Calculated properties

At the r²SCAN with HSE06 band edges level, the Naᵢ defect in LiNbO3-type LiO₃Ta (under the most favourable growth conditions for the dopant, Δμ_Na = -1.03 eV relative to the elemental phase) (remark: a lower state may be missing; the guest may have taken a host atom's site; not checked against measurements) shows a formation energy with Fermi level at valence band top (charge +1) of -3.11 eV and a formation energy with Fermi level in mid gap of -0.39 eV.

At the r²SCAN with HSE06 band edges level, the Tiᵢ defect in B-O₅Ta₂ (under the most favourable growth conditions for the dopant, Δμ_Ti = -1.77 eV relative to the elemental phase) (remark: a lower state may be missing; not checked against measurements) shows a formation energy with Fermi level at valence band top (charge +4) of -13.91 eV, a formation energy with Fermi level at valence band top (charge +3) of -10.48 eV, a formation energy with Fermi level at valence band top (charge +2) of -6.72 eV, a formation energy with Fermi level at valence band top (charge +1) of -2.74 eV, a formation energy with Fermi level at valence band top (charge 0) of 1.45 eV and a formation energy with Fermi level in mid gap of -4.43 eV.

At the r²SCAN with HSE06 band edges level, the Clᵢ defect in rhombohedral BaO₃Ti [R3m] (under the most favourable growth conditions for the dopant, Δμ_Cl = -1.52 eV relative to the elemental phase) (remark: a lower state may be missing; not checked against measurements) shows a formation energy with Fermi level at valence band top (charge +4) of 2.14 eV and a formation energy with Fermi level at valence band top (charge 0) of 6.60 eV.

At the r²SCAN with HSE06 band edges level, the Cᵢ defect in B20 RuSi (under the most favourable growth conditions for the dopant, Δμ_C = 0 eV relative to the elemental phase) (remark: an unsure finite-size correction; a lower state may be missing; the defect may not keep this charge in a larger cell; not checked against measurements) shows a formation energy with Fermi level at valence band top (charge +4) of 3.86 eV and a formation energy with Fermi level at valence band top (charge +3) of 3.66 eV.

At the hybrid DFT (HSE06) level, the Pdᵢ defect in alpha-Al₂O₃ [R3̄c] (Δμi = 0 for all elements, relative to the elemental phases) (remark: a lower state may be missing; the guest may have taken a host atom's site; a hybrid suits this metal reservoir poorly; not checked against measurements) shows a formation energy with Fermi level at valence band top (charge +4) of -2.46 eV and a formation energy with Fermi level at valence band top (charge +3) of -0.93 eV.

At the r²SCAN with HSE06 band edges level, Cl on O's site in anatase TiO2 [I41/amd] (in the growth that favours it most, with chemical potentials relative to the elements of -1.9 eV for Cl and -3.99 eV for O) (remark: not converged with the cell's size; not checked against measurements) shows a formation energy with Fermi level at valence band top (charge +1) of -1.84 eV and a formation energy with Fermi level in mid gap of -0.02 eV.

According to r²SCAN+rVV10 with HSE06 band edges, the Tiᵢ defect in As₂Se₃ [C2/m] (under the most favourable growth conditions for the dopant, Δμ_Ti = -3.52 eV relative to the elemental phase) (remark: a lower state may be missing; not checked against measurements) has a formation energy with Fermi level at valence band top (charge +1) of 1.76 eV, a formation energy with Fermi level at valence band top (charge 0) of 2.46 eV and a formation energy with Fermi level at valence band top (charge -1) of 3.30 eV.

According to r²SCAN with HSE06 band edges, the Wᵢ defect in ferroelectric LiNbO₃ (under the most favourable growth conditions for the dopant, Δμ_W = 0 eV relative to the elemental phase) (remark: a lower state may be missing; an unsure finite-size correction; the guest may have taken a host atom's site; not checked against measurements) has a formation energy with Fermi level at valence band top (charge +6) of -19.02 eV, a formation energy with Fermi level at valence band top (charge +5) of -15.79 eV and a formation energy with Fermi level in mid gap of -3.93 eV.

According to r²SCAN with HSE06 band edges + a hydrogenic model with r²SCAN's band mass, the P_In defect in bixbyite In₂O₃ (Wyckoff position 24d, 6-fold coordinated by O, mean distance 2.19 Å, chemical potentials at the lowest formation energy: Δμ(P) = -1.35 eV, Δμ(In) = -0.02 eV (referenced to the elements)) (remark: not checked against measurements) has a formation energy with Fermi level at valence band top (charge +1) of -1.06 eV and a formation energy with Fermi level at valence band top (charge 0) of 1.52 eV.

According to r²SCAN with HSE06 band edges, the Taᵢ defect in rhombohedral FOY [R3̄m] (under the most favourable growth conditions for the dopant, Δμ_Ta = 0 eV relative to the elemental phase) (remark: a lower state may be missing; an unsure finite-size correction; not checked against measurements) has a formation energy with Fermi level at valence band top (charge +5) of -10.57 eV, a formation energy with Fermi level at valence band top (charge +4) of -8.01 eV, a formation energy with Fermi level at valence band top (charge +3) of -5.79 eV and a formation energy with Fermi level in mid gap of 4.17 eV.

According to r²SCAN+rVV10 with HSE06 band edges, the Sb_Te defect in α-As₂Te₃ [C2/m] (4i site, CN = 3 (As), d_avg = 2.82 Å, optimal growth limit for incorporation, with μ_Sb − μ_Sb(elemental) = -0.31 eV and μ_Te − μ_Te(elemental) = -0.01 eV) (remark: not checked against measurements) has a formation energy with Fermi level at valence band top (charge +1) of 1.01 eV, a formation energy with Fermi level at valence band top (charge -1) of 1.15 eV and a formation energy with Fermi level in mid gap of 0.77 eV.

According to r²SCAN with HSE06 band edges, the Coᵢ defect in alpha-Ga₂O₃ [R3̄c] (under the most favourable growth conditions for the dopant, Δμ_Co = 0 eV relative to the elemental phase) (remark: a lower state may be missing; not checked against measurements) has a formation energy with Fermi level at valence band top (charge +2) of -3.48 eV and a formation energy with Fermi level at valence band top (charge +1) of -0.12 eV.